Computed values

α-cristobalite SiO2(101) with 4.9 Si-CH3 per nm², band of the antisymmetric C-H stretch of CH3 bonded to Si (16 modes per cell), 1.6 nm² cell | rev-vdW-DF2 (remark: not checked against measurements) | infrared intensity per cell for polarization perpendicular to the surface: 1.3 km/mol
clean Si(111)-2×2 with adatoms, band of the antisymmetric B-H stretch of BH3 bonded to Si (2 modes per cell) at the reacting site after the step B2H6(g) → BH3* + BH3(g) (at an adatom and the nearest rest atom (bare Si and bare Si)), 1.5 nm² cell | rev-vdW-DF2 (remark: not checked against measurements; the product may have lower forms) | infrared intensity per cell for polarization perpendicular to the surface: 0.0 km/mol
β-Si3N4(0001) covered with NH2 (6.0 nm⁻²) and NH (6.0 nm⁻²), band of the rock of NH2 bonded to Si (2 modes per cell) at the reacting site before the step N-H* + SiMe3Cl → N-SiMe3* + HCl, 1.5 nm² per periodic cell | r2SCAN+rVV10 (remark: not checked against measurements) | infrared intensity per cell for polarization perpendicular to the surface: 2.7 km/mol